Computed values

wurtzite aluminium nitride in P63mc, defect pair of a Li-on-Al substitution and a vacant N site, charge -2, spin 1/2, about Cs symmetry, nucleus: N with 3 Al at 1.83 Å and 1 Li at 2.02 Å, 4.87 Å from the atom with the most spin / HSE06 / ¹⁴N A-tensor eigenvalue of smallest magnitude 3.13 MHz / intermediate-magnitude principal value of the ¹⁴N hyperfine tensor 3.18 MHz / largest-magnitude principal component of the nitrogen-14 hyperfine interaction 4.06 MHz / core-polarization contribution to the ¹⁴N isotropic hyperfine coupling constant -0.16 MHz